## BeCdTe₂ [Cm, monoclinic], T = 300 K
r2SCAN+rVV10 results
frequency below which heat is carried (50%): 29 cm-1
frequency below which heat is carried (90%): 85 cm-1